Computed values

Task: estimate the r2SCAN result for MnCu3O4 (Fmmm, no. 69) (remark: doubtful: the cells may be in different spin or electronic states, so their differences needn't come from the stated change).
Answer: alloy formation enthalpy from the P42/mmc parent compounds CuO and MnO -74.64 meV per atom

Task: estimate the WC result for Mn3CuO4 (Fmmm) (remark: doubtful: it includes the strain energy of another functional's geometry).
Answer: alloy formation enthalpy from the P42/mmc parent compounds CuO and MnO -88.79 meV per atom